Formula & Symmetry & Method & Result \\
\hline
SrAgGa$_2$Ge & Imm2, orthorhombic & r2SCAN & Sr 4d partial density of states at the Fermi level per eV per Sr atom 0.24; Ag 4d partial density of states at the Fermi level per eV per Ag atom 0.056; Ga 4s partial density of states at the Fermi level per eV per Ga atom 0.050; Ga 4p partial density of states at the Fermi level per eV per Ga atom 0.20; Ge 4s partial density of states at the Fermi level per eV per Ge atom 0.025; Ge 4p partial density of states at the Fermi level per eV per Ge atom 0.24 \\
Sr4MgIn & P4/mmm & r2SCAN & volume magnetization μ$_{0M}$ 0.031 T; electron spin polarisation at ε$_F$ -17 % \\
AgNiSnS$_4$ & Imma, orthorhombic & r2SCAN & volume dependence of the magnetic moment, ∂ln m/∂ln V 0.74; bulk modulus −V(∂P/∂V) 79.0 GPa \\
SrCaNBr & R3m & r2SCAN + SOC & E$_g$ (r2SCAN+SOC) 2.51 eV \\